DFT results

* gas-phase dissociative ionization e⁻ + SiMe2(NMe2)2 → SiMe2(NMe2) + NMe2⁺ (rearranged) + 2 e⁻: r2SCAN-D4//ωB97X-D3(BJ) (remark: not checked against measurements) thermodynamic energy threshold E_thr at 0 K 9.71 eV
* monoclinic HfO2 [P21/c], Ca on Hf's site next to S on O's site, charge 0, on the O site with 3 Hf at 2.04 to 2.14 Å, atom: S with 1 O at 1.70 Å, 3 Hf at 2.51 to 2.69 Å and 1 Ca at 2.67 Å, part of the defect: HSE06 ΔSCF on r2SCAN geometries (remark: such values missed their lab check, which had only other elements) S 2p core-level shift with respect to S_O in the 0 charge state 2.65 eV